Calculated properties

When Rh3 Ru7 (space group P3m1, trigonal) (+3% (10-10) biaxial strain) is calculated with PBEsol, the volume is 14 Å³ per atom.
We ran HSE06@PBE on a sheet of Hf4PtS8TeSe (+0.75% biaxial strain in its plane) (remark: doubtful: the k-points may have missed a band edge, or a crossing of bands) and found that its calculated band gap is 0.7 eV.
When lanthanum copper oxyselenide (LaCuOSe) (space group P4/nmm, tetragonal) (keeping the LaCuOTe lattice) is calculated with PBE, the calculated band gap is 0.9 eV. In the lab, unstrained LaCuOSe (tetragonal, P4/nmm) shows a band gap of 2.82 eV (direct).
We ran PBEsol on ordered Sn0.1Si0.4Ge0.5 (space group I-4m2, tetragonal) and found that its lowest optical phonon at the zone centre (negative if imaginary) is 50.73 cm⁻¹.
When Zn3CdS2SeTe (space group Cm) is calculated with r²SCAN, the shortest distance from Te to its first shell of neighbours is 2.577 Å and the longest distance from Te to its first shell of neighbours is 2.728 Å.
When Ge2 Pb2 S3 Se3 (space group C2/m, monoclinic) is calculated with rev-vdW-DF2, the formation energy is -0.2 eV per atom.
We ran PBEsol on CrNb3S6 (space group P6322) (+1.5% biaxial strain in the (10-10) plane) and found that its volume is 17 Å³ per atom.
We ran PET-OMat-S (machine-learned potential) on Hf3 N8 Si3 (space group R3, rhombohedral) and found that its volume is 12 Å³ per atom.